Calculated properties

Within HSE06, KScTe2 (R-3m, no. 166) is found to have a theoretical electronic band gap of 1.60 eV.
Within r2SCANh, Na2ZnSiS4 (Pc) is found to have a theoretical electronic band gap of 4.44 eV.